Computed values

| Crystal | Case | Method | Remark | Result |
|---|---|---|---|---|
| L12 Pt₃Sc | after r2SCAN structural relaxation | DFT-PBEsol | - | ρ₀ × λ, isotropic constant electron mean free path 10.3 ×10⁻¹⁶ Ω m² |
| the reaction Mo((CH3)3CN)2(N(CH3)2)2* → Mo((CH3)3CN)(N(CH3)2)2* + (CH3)3CN* on Mo(110) precovered with 3.4 C2H5 per nm² | 1.75 nm² cell | r²SCAN+rVV10//rev-vdW-DF2 | the same calculation in rev-vdW-DF2 missed its lab check on clean surfaces' barriers | apparent activation energy relative to the gas-phase reactant -2.18 eV; difference in gas-referenced transition-state energy between the covered and clean surfaces (covered − clean) 2.64 eV |
| Si(111) with a full layer of H, one on each top Si atom | etch step (*Si)GeI3 + I2(g) → *SiI + GeI4(g) (I2 breaking the last Ge-Si back bond), cell area 1.15 nm² | r²SCAN+rVV10 | - | Si-I distance of the newly formed bond in the product 2.48 Å |
| gaseous LaO(OH) | name: hydroxooxolanthanum | binary-encounter-Bethe (BEB) theory on Hartree-Fock orbitals with an ωB97M-V threshold | not checked against measurements; Hartree-Fock's electronic state may differ from DFT's | 10 eV total electron ionisation (EI) cross-section 0.226 Å²; 12 eV total electron ionisation (EI) cross-section 0.936 Å²; 15 eV total electron ionisation (EI) cross-section 2.26 Å²; 20 eV total electron ionisation (EI) cross-section 4.12 Å²; 30 eV total electron ionisation (EI) cross-section 6.50 Å²; 50 eV total electron ionisation (EI) cross-section 8.78 Å² |
| O vacancy near the interface of amorphous HfO₂ on monolayer WSe₂ | z = 3.5 Å into a-HfO₂ (z = 0 at interface 2), bonding neighbors: 4 Hf | r²SCAN+rVV10 | one site in one model; one charge is only metastable; not converged with the cell's size; the same calculation in HSE06 missed its lab check | thermodynamic charge transition level ε(+1/0) relative to the valence band maximum of monolayer WSe₂ 1.42 eV |
| an isolated pair of neutral I and Pt atoms | lowest electronic state found, relative to the separate atoms | scalar-relativistic PBE0 | not checked against measurements; lacks spin-orbit coupling, which matters here | V(r = 2 Å) -0.270 eV; V(r = 2.2 Å) -2.403 eV |
| regular zinc-oxygen bond near the interface of amorphous SiO₂ on amorphous InGaZnO₄ | 0.6 Å into the amorphous SiO2 from interface 1, total charge 0, reaction: Zn-O + HF → Zn-F + H-O | DFT-r2SCAN | one path at one site in one model; not checked against measurements | initial-state energy, EIS, with the lone neutral site and HF in the gas phase as the energy zero -0.26 eV; energy of the transition state with respect to the neutral site plus free HF 0.89 eV; ΔEFS vs. neutral site + HF(g) 0.80 eV |
| wurtzite AlN with Sc on 25% of the cation sites | (0001) film at -1% biaxial strain, one quasi-random Al36Sc12N48 cell, lowest unconstrained path found for polarization reversal in 48 formula units | HSE06 on r²SCAN+rVV10 geometries | not checked against measurements | ferroelectric switching barrier 79.5 meV per formula unit |
| amorphous TiO2 with 4.1 OH per nm² | reaction O-H* + Ru(PhEt)(Et-chd) → O-Ru(PhEt)(Et-chd·H)* (Ru(PhEt)(Et-chd) = (1-ethyl-1,4-cyclohexadiene)(ethylbenzene)ruthenium), 1.46 nm² cell | HSE06-D3(BJ)//r²SCAN+rVV10 | r2SCAN+rVV10 missed its lab check on barriers; a higher saddle may lie on the way; a lower path may exist; crowded by its periodic images; one patch of a glass that a learned potential made; the saddle covers only part of the step | barrier height measured from the adsorbed state 0.80 eV |
| freestanding ZrO₂ membrane with (100) faces and 8 cation layers, derived from the tetragonal P42/nmc polymorph | 1 oxygen per 37 Å² of each face exchanged for 2 fluorine apiece, indices for lattice parameters 3.6, 3.6 and 5.2 Å | r²SCAN+rVV10 | not checked against measurements; it may have no barrier to the lower form; only metastable | surface energy (mean of both faces, relative to the crystal and free HF and H2O at 0 K) 0.53 J m⁻²; formation energy relative to bulk monoclinic P21/c and gas-phase HF and H₂O at 0 K 215.6 meV per cation; ΔE above the lowest-energy configuration found for the same film 2 meV per cation; magnitude of the vacuum potential step across the slab 0.00 eV |
| gas-phase reaction RhCp(CO)(py) → RhCp(py) + CO | py: pyridine | ωB97M(2)//PBE0-D3(BJ) | not checked against measurements | bond dissociation enthalpy, ΔH_298 115.0 kJ mol⁻¹ |
| amorphous-phase GaF₃ | reaction Ga* + 3 F* + 3 HCl(g) → Ga vacancy + GaCl3(g) + 3 HF(g) at a top Ga atom (originally bonded to 5 F), cell area 1.39 nm² | rev-vdW-DF2//r²SCAN+rVV10 | r2SCAN+rVV10 missed its lab check on which materials etch; one site of one small amorphous model | overall energy of reaction per atom etched 1.34 eV |
| the aqueous equilibrium [Zn(H2O)6]²⁺ + HS⁻ ⇌ [Zn(HS)(H2O)4]⁺ + 2 H2O | ligand, in any protonation state: sulfide | PBE0-D3(BJ)/SMD//B3LYP-D4 with 12 explicit outer waters | the same calculation in ωB97M-V/SMD missed its lab check; the method's mean absolute error on like measurements is 2.2 log units | log10 of the association constant at 25 °C 7.6 |
| a free-standing (01-12) film of 8 cation layers cut from α (corundum, R-3c) Al2O3 | indexed on a 4.8 × 4.8 × 13.0 Å cell, with 1 × (O added as a peroxide) on each face per 24 Å² cell | r²SCAN+rVV10 | not checked against measurements; the k-mesh can miss a band edge | mean electron affinity χ of the two faces, referenced to the bulk conduction band minimum 1.57 eV |
| a-InGaZnO₄ (low density, 4.75 g/cc) | O atom (bonded to 2 In, 1 Ga and 1 Zn; 2.91 Å from the defect) at an O vacancy (charge 0; the missing O was bonded to 3 In and 1 Ga; nearest metals In at 1.6 Å, In at 2.2 Å, In at 2.5 Å, Ga at 2.6 Å and Zn at 3.4 Å) | HSE06 on r²SCAN geometries | such values missed their lab check; a learned potential made the glass | electric quadrupole coupling constant C_Q of the O-17 nucleus 1.07 MHz |
| abstraction reaction SiH₃N(CH₃)₂ + H → SiH₃N(CH₂)(CH₃) + H₂ in the gas phase | - | ωB97M-V//ωB97X-D3(BJ) | this method missed its lab check on activation energies | enthalpy barrier at 298 K with respect to the free reactants on the doublet potential energy surface 14.3 kJ mol⁻¹ |